Calculated properties

r2SCAN meta-GGA gives Al4 Au1 Pd1 in P4/mmm, No. 123 a least plasma energy over polarisations of 7.89 eV, a share of sunlight that a flat surface absorbs of 21 %, a plasmonic quality −ε1/ε2 at 633 nm of 4.59, a reflectance at 633 nm of 89 % and a transmittance of daylight through a film 10 nm thick of 69 %.